First-principles data

Task: estimate the ωB97M-V/SMD//B3LYP-D4 with no outer waters result for the [Mn(C6H6O7)(H2O)3] species in an aqueous medium (octahedral, sextet, ligand bound by 1 alcohol OH and 2 carboxyl O, protonated at carboxyl O and coordinated alcohol O; ligand, in any protonation state: citrate).
Answer: Mn partial atomic charge (IAO) 1.45 e, intrinsic atomic orbital charge on the citrate ligand -1.70 e, average IAO charge per water ligand 0.08 e, q_IAO(most positive H) 0.435 e and atomic spin population of manganese 4.79